* CaLaSe2 (P4/mmm), +1.5% biaxial strain in the (001) plane: HSEsol+SOC theoretical band gap 0.00 eV
* WTiIr2O8 (Cmm2), +1% biaxial strain in the (100) plane, other dimensions held: DFT (PBEsol) theoretical band gap 0.50 eV